Computed values

AgAsNa2Se4 [I-4] / HSE06 / formation energy -0.57 eV/atom
MgAgGaSe2S [P1] / PBEsol / formation energy -0.71 eV/atom
Hf3Ru2Cu [P4/mmm] / SOGGA / formation energy -0.55 eV/atom
CuFeInTi [F-43m] / OFR2 (remark: not the ground state) / formation energy -0.10 eV/atom